At the hybrid DFT (HSE06) level, CuGaSTe(110) (space group I2_12_12_1, #24) (top layer CuGaTe2, then CuGaS2, from the bulk band edges) shows an E_vac − E_VBM of 5.5 eV. According to DFT (r2SCAN), Bi2MnS4(001) (space group C2/m, #12) (top layer S, then Bi, from the bulk band edges) has an E_vac − E_VBM of 4.8 eV. At the hybrid DFT (HSE06) level, O5STe(001) (space group P-1, #2) (top layer O (out of SO), then O, O, S (out of SO) and O, from the bulk band edges) shows an E_vac − E_VBM of 9.7 eV. At the hybrid DFT (HSE06) level, C8H16Mn3N6O16(011) (space group P-1, #2) (top layer H, then H, OH, OH, OH, ONH, CO and C3H, from the bulk band edges) shows an E_vac − E_VBM of 5.9 eV. According to DFT (r2SCAN), GaInO4Zn(010) (space group Cmcm, #63) (top layer 2 O, then ZnGa, from the bulk band edges) has an E_vac − E_VBM of 8.2 eV. At the hybrid DFT (HSE06) level, EuFMoO4(010) (space group P2_1/c, #14) (top layer O, then O, from the bulk band edges) shows an E_vac − E_VBM of 9.9 eV. Measurements on O2Si (amorphous) find an ionisation energy of 9.4 eV. At the DFT (r2SCAN) level, O2Si(010) (space group C2/m, #12) (top layer O, then 2 Si, from the bulk band edges) shows an E_vac − E_VBM of 8.6 eV. At the hybrid DFT (HSE06) level, the (001) surface of MgCdSn2P4 (space group I-4) (ending in half a plane of CdSn over 2 P, from the bulk band edges) shows an E_vac − E_VBM of 4.8 eV.